When Mg6VMn3Fe5H30 (P1) is calculated with r2SCAN meta-GGA, the K_0 is 79 GPa.
We ran HSEsol on Li3CaMgPN4 (P21/m) and found that its computed band gap is 3.44 eV.